Calculated properties

The reaction Na-O + H2O → Na-OH + H-O of one molecule with one Na-O bond in amorphous phase of Na2Si2O5 (at one 2.23 Å bond picked as typical, with the attacked Na bonded to 5 O, and the leaving O to 1 Si and 3 Na at angles of 97°, 97° and 134° to the bond, with the molecule beside it, before it reacts) was studied in r2SCAN+rVV10 (remark: a learned potential made the glass; other bonds change too), where its distance between the attacked Na and the leaving O equals 2.17 Å, its distance between the attacked Na and the O of the molecule equals 3.75 Å, its distance between the attacking molecule's oxygen and the transferring hydrogen equals 0.98 Å and its separation between the departing oxygen and the hydrogen being transferred equals 3.32 Å.